Calculated properties

Within EAM (force field), Pt3Pd (#139) is found to have a cell volume per atom of 15 A^3/atom.
Y3Sb2Te (#164) was studied in LDA, where its cell volume per atom equals 28 A^3/atom.